First-principles data

In$_{2}$PtPdF$_{12}$ (#12); r2SCAN+D3(BJ) (remark: doubtful: the cell and its end members may not have kept one structure); alloy formation enthalpy from the C2/m parent compounds PtInF$_{6}$ and PdInF$_{6}$: -25.46 meV per atom